Computed values

PET-OMat-S (machine-learned potential) predicts that Al6Ni3CuPt6 (I4mm) has a compression modulus of 156 GPa. DFT-PBEsol gives V2OH2F2 (C2/c) a compression modulus of 76 GPa. BEEF-vdW predicts that PtSe (Fm-3m) has a compression modulus of 116 GPa. DFT-PBEsol predicts that Bi2AgNi (P-3m1) has a compression modulus of 84 GPa. DFT-PBEsol predicts that NiPt3W (C2/c) has a compression modulus of 296 GPa. DFT-PBEsol gives Pt6MoCr (P-6m2) a compression modulus of 275 GPa. rVV10 gives GaIn7Te4Se4 (Pm) a compression modulus of 26 GPa. GFN1-xTB (tight binding) gives Ga4NPAs2 (I-42m) a compression modulus of 67 GPa. SevenNet-l3i5+D3(BJ) (machine-learned potential) predicts that In4Al4As5PSb2 (P1) has a compression modulus of 59 GPa. DFT-PBEsol gives Al3B2P4As (Cm) a compression modulus of 103 GPa. DFT-PBEsol gives Al2Au8Y (C2/m) a compression modulus of 127 GPa. MACE-MPA-0 (machine-learned potential) predicts that Ca2ScO3 (Immm) has a compression modulus of 104 GPa.